Simulation summary

Calculations on the reaction Si-H + H2 → Si-H + H2 of one molecule with one Si-H bond in a-SiCN:H with 21 at.% H (modeled as Si₄₆N₃₂C₂₆H₂₈) (at one 1.46 Å bond picked for a low product, with the attacked Si bonded to 1 H, 2 N and 1 C, and the leaving H to 1 Si) with r2SCAN on r2SCAN+rVV10 geometries (remark: barely checked against measurements; the glass is a bond-switching model; other bonds change too; this glass's gap and easiest reactions may be those of defects; probably about 0.2 eV too low, to judge by coupled cluster on molecules) yield an energy of the activated complex relative to the free gas and the bare glass of 2.44 eV and an energy barrier relative to the most stable pre-reaction complex at the bond of 2.49 eV.

With HSE06-D3(BJ)//r2SCAN+rVV10, we obtain for the reaction O-AlEt2* + OH → O-AlEt(OH)* + Et (ligand's substitution by a radical; following O-H* + AlEt3 → O-AlEt2* + C2H6; the grafted Al is bonded to one O and one OH of the surface) on α-cristobalite SiO₂(101) terminated by 4.9 non-geminal single silanol groups per nm² (1.63 nm² cell) (remark: not checked against measurements) an ETS relative to separated reactants of -2.54 eV, a ΔE‡_rev (adsorbed products) of 0.17 eV and an energetic span δE, max(Ej − Ei) with state j after state i, desorption included of 0.33 eV.